DFT results

compound, symmetry, theory, result
Er2MgS4, "Fd-3m, No. 227", r2SCAN, energy offset between the first and second valence bands 0.00 eV
Rb2InSnBr5, "Cmc21, No. 36", r²SCAN+rVV10, average Bader volume of Rb 29.5 Å^3; average Bader volume of In 34.0 Å^3; average Bader volume of Sn 23.4 Å^3; average Bader volume of Br 40.7 Å^3
Sr3Al5, P63/mmc, r2SCAN, imaginary part of the dielectric constant due to interband transitions at 3 eV 12; imaginary part of the dielectric constant due to interband transitions at 5 eV 4.3
VCr2Rh9, P4/mmm, r2SCAN, G 147 GPa; E-modulus 366 GPa; Poisson's ratio σ 0.25; D_calc 11 g cm⁻³; incompressibility K 241 GPa; universal anisotropic index 0.45
Y2Ni2Rh5Zn, P4/mbm, r2SCAN, width of the hyperbolic region 0.00 eV; absorptive part ε2 of the interband dielectric function averaged from 800 to 2500 nm 63
ZrPtZn5, "P4/mmm, No. 123", r2SCAN, reflectivity (450 nm) 46 %; reflectivity (550 nm) 50 %; reflectivity (633 nm) 46 %; reflectivity (650 nm) 46 %
Ho(SeO3)Cl, Pnma, r²SCAN shifted to the HSE06 gap, "refractive index along the a axis at 589 nm 1.77; n (E ∥ b, λ = 589 nm) 1.81; nc(589 nm) 1.87"
AcGaNpO6, "P312, No. 149", r²SCAN shifted to the HSE06 gap, n∞ 2.01; ε∞ 4.04; index of refraction at 589 nm 2.06; static electronic birefringence 0.069; refractive-index anisotropy at 589 nm 0.077; Abbe no. 28
NbCo2Zn, "Fm-3m, No. 225", r²SCAN + SOC, magnetocrystalline anisotropy constant -0.81 MJ/m³; magnetic anisotropy ΔE -0.13 meV per magnetic atom
C10H14MnN4O8, "P-1, No. 2", r²SCAN+rVV10, effective mass of holes in the [01−1] direction 6.8 m_e
RbAgCo2Cl6, C2/c, r²SCAN+U+rVV10, Néel temperature 13 K; MFA critical temperature Tc 52 K; TCW -55 K
C16H26N2O7, "P1, No. 1", r²SCAN+rVV10, electron effective mass 23.00 m_e
Ca4BiAsBr2, P2/m, r²SCAN+rVV10 shifted to the HSE06 gap, n∞ 2.51; ε∞ 6.30; index of refraction at 589 nm 2.90; static electronic birefringence 0.092; refractive-index anisotropy at 589 nm 0.368; photon energy at which the direct absorption coefficient reaches 1 μm⁻¹ 1.41 eV
molybdenum trioxide, "Cmcm, No. 63", r²SCAN+rVV10, average net Bader charge per Mo atom 2.85 e; average net Bader charge per O atom -0.95 e
CsAs2S4, "P-1, No. 2", r²SCAN+rVV10, shortest S–S distance 2.10 Å; minimum As–S interatomic distance 2.23 Å; minimum Cs–S interatomic distance 3.39 Å
SrCu2F8, "C2/m, No. 12", r²SCAN+rVV10, theoretical min. direct gap 1.32 eV